{"compound": "β-silicon carbide", "system": "Ca interstitial defect, in the lowest-energy configuration along its migration path", "method": "r²SCAN", "remark": "a rival form or path lies close; not checked against measurements", "lowest principal value of the elastic dipole tensor for q = +2, EF = E_VBM (positive = expansive) [eV]": 19.9, "intermediate principal double-force moment of the defect (elastic dipole, positive = expansive), charge +2, Fermi level at the top of the valence band [eV]": 31.3, "highest principal component of the elastic dipole tensor, P_max (charge state +2, Fermi level at the valence band maximum, positive for expansion of the host) [eV]": 38.7}
{"compound": "baddeleyite-type hafnium oxide", "system": "H interstitial defect, energetically preferred configuration in each charge state", "method": "HSE06", "remark": "not checked against measurements", "lowest principal value of the elastic dipole tensor for q = -1, EF = E_VBM (positive = expansive) [eV]": -2.3, "intermediate principal double-force moment of the defect (elastic dipole, positive = expansive), charge -1, Fermi level at the top of the valence band [eV]": 2.9, "highest principal component of the elastic dipole tensor, P_max (charge state -1, Fermi level at the valence band maximum, positive for expansion of the host) [eV]": 8.9}